Calculated properties

Q: What does LDA give for YScIn2N4 [Fmmm] (remark: doubtful: it includes the strain energy of another functional's geometry)?
A: The formation energy is -1.1 eV/atom.